[DFT (PBEsol)] CoBr2, sheet, +2.4% uniaxial strain along a shortest lattice vector: mean distance to the closest neighbouring atom = 2.521 Å, thickness d from the bottommost to the topmost atom = 2.841 Å, minimum distance from Co to its nearest neighbors = 2.521 Å, longest Co–X distance (X = first-shell neighbor) = 2.546 Å, in-plane transverse strain = -1.280 %
[DFT (PBE)] orthorhombic Ba2SrTi3O9 (Pmm2, #25), ε = +2% along [010], all other strain components zero: mean distance to the closest neighbouring atom = 2.082 Å, minimum distance from Ba to its nearest neighbors = 2.798 Å, longest Ba–X distance (X = first-shell neighbor) = 3.018 Å